Calculated properties

[HSE06 ΔSCF on r2SCAN+rVV10 geometries] α-cristobalite SiO2(101) with 2.4 OSiMe3 and 2.4 OH per nm², surface C atom (bonded to 3 H and Si; 0.8 Å below the surface's top heavy atom; one of 6 alike) (remark: its lab check passed, but had no case like this; one of several forms of this termination): core-level C 1s binding energy (from the vacuum level, calibrated to one measured line) = 288.86 eV